crystal	system	method	remark	result
freestanding (001)-oriented HfO2 thin film 6 cation layers thick, cut from the ferroelectric orthorhombic Pca2_1 phase	Ps ∥ c, 1×2, 2 OH⁻ added on the face the polarization points toward and 2 H⁺ on the opposite face, 1 Al for Hf with 1 F for O per 52 Å² cell, dopants in the middle of the film	r2SCAN on r2SCAN+rVV10 geometries	not checked against measurements; includes a rearrangement of a face	dopant solution energy per Al atom, referenced to α-Al2O3 and HF consumed and monoclinic HfO2 and H2O released -0.461 eV per Al
a free-standing (-111) film of 6 cation layers cut from monoclinic (P21/c) ZrO2	with 2 H2O taken up on each face, doped with 2 Al for Zr and 1 O vacancy per 44 Å² cell, dopants in the second cation layer	LDA on r2SCAN+rVV10 geometries	not checked against measurements	E_sol (α-Al2O3 and m-ZrO2 references) 1.035 eV per Al